monoclinic AgI3 (Cm, no. 8) was studied in r²SCAN+rVV10, where its net moment equals 0.00 μB per atom.
tetragonal FePdBe2 (I4/mmm, no. 139) was studied in DFT (r2SCAN), where its net moment equals 0.61 μB per atom.